Simulation summary

At the GGA-PBEsol level, a 2D sheet of WSSe (biaxial strain ε_∥ = +1.5%) shows a mean distance to the nearest neighbour of 2.453 Å, a height between the outermost atoms of 3.208 Å, a shortest distance from Se to its first shell of neighbours of 2.529 Å and a longest distance from Se to its first shell of neighbours of 2.529 Å.

According to GGA-PBEsol, NbMoN2 in P4/mmm, No. 123 (constrained to the ZrNbN2 lattice) has a mean distance to the nearest neighbour of 2.227 Å and a mean distance from the Mo site to its 6 nearest neighbours of 2.228 Å.

At the r2SCAN+D3(BJ) level, ordered MoS1.75Se0.25 in Cm, No. 8 (+1.6% (100) biaxial strain, out-of-plane dimension fixed) shows a mean distance to the nearest neighbour of 2.422 Å, a shortest distance from Se to its first shell of neighbours of 2.527 Å and a longest distance from Se to its first shell of neighbours of 2.532 Å.

At the GGA-PBEsol level, a 2D sheet of GeBiSbTe4 (biaxial strain ε_∥ = +1%) shows a mean distance to the nearest neighbour of 2.980 Å, a height between the outermost atoms of 10.93 Å, a shortest distance from Ge to its first shell of neighbours of 2.822 Å and a longest distance from Ge to its first shell of neighbours of 2.822 Å.

According to GGA-PBEsol, MnSnTa2O8 in C2/m (+2.4% biaxial strain in the (100) plane, other dimensions held) has a mean distance to the nearest neighbour of 1.881 Å, a shortest distance from Sn to its first shell of neighbours of 2.030 Å and a longest distance from Sn to its first shell of neighbours of 2.097 Å.

At the r2SCAN meta-GGA level, AuNb in P4/nmm, No. 129 shows a mean distance to the nearest neighbour of 2.842 Å, a lattice constant a of 3.400 Å, a lattice constant c of 12.29 Å and a mean distance from the Au site to its first shell of neighbours of 2.964 Å.

At the GGA-PBEsol level, four-layer hexagonal RuBaO3 (+3% (0001) biaxial strain, out-of-plane dimension fixed) shows a mean distance to the nearest neighbour of 2.183 Å, a shortest distance from O to its first shell of neighbours of 1.995 Å and a longest distance from O to its first shell of neighbours of 2.009 Å.

According to r2SCAN meta-GGA, LiAg in Cmcm (remark: doubtful) has a mean distance to the nearest neighbour of 2.691 Å and a lattice constant c of 4.593 Å.

At the GGA-PBEsol level, L21 Ni2MnGe (+3% [001] uniaxial strain, lateral dimensions fixed) shows a mean distance to the nearest neighbour of 2.500 Å, a shortest distance from Ge to its first shell of neighbours of 2.500 Å and a longest distance from Ge to its first shell of neighbours of 2.500 Å.

At the GGA-PBEsol level, a 2D sheet of GeBi2Te4 shows a mean distance to the nearest neighbour of 3.007 Å, a height between the outermost atoms of 10.94 Å, a lattice constant a of 4.294 Å and a mean distance from the Ge site to its 6 nearest neighbours of 2.973 Å.

According to GGA-PBEsol, Sn2Mn3V3 in Amm2, No. 38 (+1.6% (001) biaxial strain, out-of-plane dimension fixed) has a mean distance to the nearest neighbour of 2.414 Å, a shortest distance from Mn to its first shell of neighbours of 2.285 Å and a longest distance from Mn to its first shell of neighbours of 2.871 Å.

At the GGA-PBE level, GeHf2O6 in C222 (+2% biaxial strain in the (100) plane, other dimensions held) shows a mean distance to the nearest neighbour of 1.868 Å, a shortest distance from Ge to its first shell of neighbours of 1.786 Å and a longest distance from Ge to its first shell of neighbours of 1.786 Å.

According to r2SCAN meta-GGA, ordered Hf0.5Zr0.5C in R-3m, No. 166 (constrained to the HfTiC2 lattice) has a mean distance to the nearest neighbour of 2.241 Å and a mean distance from the Zr site to its 6 nearest neighbours of 2.258 Å.

At the GGA-PBEsol level, Ge3CO8 in Cmmm (on the lattice of Si3CO8) shows a mean distance to the nearest neighbour of 1.681 Å and a mean distance from the Ge site to its 6 nearest neighbours of 1.814 Å.

According to GGA-PBE, Na4Cl3Br in I4/mmm (+1.5% biaxial strain in the (100) plane, other dimensions held) has a mean distance to the nearest neighbour of 2.870 Å, a shortest distance from Cl to its first shell of neighbours of 2.835 Å and a longest distance from Cl to its first shell of neighbours of 2.936 Å.

According to GGA-PBEsol, layered perovskite MoSr2O4 (applied [001]–[100] shear of +6.75%) has a mean distance to the nearest neighbour of 2.120 Å, a shortest distance from Mo to its first shell of neighbours of 1.939 Å and a longest distance from Mo to its first shell of neighbours of 2.098 Å.

At the GGA-PBEsol level, PbCl2 in Fm-3m (+3% uniaxial strain along [110], other dimensions held) shows a mean distance to the nearest neighbour of 3.009 Å, a shortest distance from Pb to its first shell of neighbours of 3.009 Å and a longest distance from Pb to its first shell of neighbours of 3.049 Å.

At the GGA-PBEsol level, TiHfSrBaO6 in F-43m, No. 216 (-2.25% (001) biaxial strain, out-of-plane dimension fixed) shows a mean distance to the nearest neighbour of 2.110 Å, a shortest distance from Sr to its first shell of neighbours of 2.783 Å and a longest distance from Sr to its first shell of neighbours of 2.816 Å.

At the GGA-PBEsol level, Zr2PbBaO6 in Amm2, No. 38 (-3% (100) biaxial strain, out-of-plane dimension fixed) shows a mean distance to the nearest neighbour of 2.134 Å, a shortest distance from O to its first shell of neighbours of 1.997 Å and a longest distance from O to its first shell of neighbours of 2.390 Å.

At the rVV10 level, a sheet of PbGeSe2Te shows a mean distance to the nearest neighbour of 2.799 Å, a height between the outermost atoms of 7.688 Å, a lattice constant a of 3.982 Å and a mean distance from the Ge site to its 6 nearest neighbours of 2.821 Å.

According to GGA-PBE, PtCdSe2 in P-3m1, No. 164 (constrained to the MnPtSe2 lattice) has a mean distance to the nearest neighbour of 2.621 Å and a mean distance from the Cd site to its 8 nearest neighbours of 2.782 Å.

According to r2SCAN meta-GGA, Mg2AuGe in F-43m (on the lattice of Mg2CuGe) has a mean distance to the nearest neighbour of 2.803 Å and a mean distance from the Au site to its 8 nearest neighbours of 2.803 Å.

According to GGA-PBEsol, NiO in R-3m, No. 166 (applied [1-100]–[0001] shear of +5.4%) has a mean distance to the nearest neighbour of 2.034 Å, a shortest distance from O to its first shell of neighbours of 2.034 Å and a longest distance from O to its first shell of neighbours of 2.112 Å.

At the GGA-PBEsol level, PbSi2CGe2 in Imm2, No. 44 (constrained to the SnSi2CGe2 lattice) shows a mean distance to the nearest neighbour of 2.212 Å and a mean distance from the Pb site to its 2 nearest neighbours of 2.324 Å.

At the GGA-PBE level, YCo6Ge6 in P6/mmm (on the lattice of ScCo6Ge6) shows a mean distance to the nearest neighbour of 2.443 Å and a mean distance from the Y site to its 20 nearest neighbours of 3.058 Å.

At the GGA-PBE level, RhPtO4 in Pmmm (+2.4% biaxial strain in the (001) plane, other dimensions held) shows a mean distance to the nearest neighbour of 2.018 Å, a shortest distance from Rh to its first shell of neighbours of 1.993 Å and a longest distance from Rh to its first shell of neighbours of 2.052 Å.

At the GGA-PBE level, Cr2Ti2MoN5 in R3m, No. 160 (constrained to the ZrTi2Cr2N5 lattice) shows a mean distance to the nearest neighbour of 2.112 Å and a mean distance from the Mo site to its 6 nearest neighbours of 2.199 Å.

At the GGA-PBEsol level, SnHfSr2O6 in I4/m, No. 87 (+3% (001) biaxial strain, out-of-plane dimension fixed) shows a mean distance to the nearest neighbour of 2.196 Å, a shortest distance from Hf to its first shell of neighbours of 2.055 Å and a longest distance from Hf to its first shell of neighbours of 2.101 Å.

According to GGA-PBE, Al2CdCGe in P3m1, No. 156 (remark: doubtful) has a mean distance to the nearest neighbour of 2.369 Å, a lattice constant c of 9.886 Å and a mean distance from the Cd site to its 15 nearest neighbours of 3.444 Å.

According to r2SCAN meta-GGA, PdRbCsIBr5 in Imm2, No. 44 (applied [010]–[100] shear of +4.5%) has a mean distance to the nearest neighbour of 2.798 Å, a shortest distance from Br to its first shell of neighbours of 2.495 Å and a longest distance from Br to its first shell of neighbours of 2.531 Å.

At the GGA-PBE level, K2ClBr in R-3m (+3% uniaxial strain along [11-20], other dimensions held) shows a mean distance to the nearest neighbour of 3.232 Å, a shortest distance from Br to its first shell of neighbours of 3.316 Å and a longest distance from Br to its first shell of neighbours of 3.356 Å.

At the rev-vdW-DF2 level, ZrSi3C4 in Pmm2 (on the lattice of GeSi3C4) shows a mean distance to the nearest neighbour of 1.691 Å and a mean distance from the Zr site to its 3 nearest neighbours of 1.967 Å.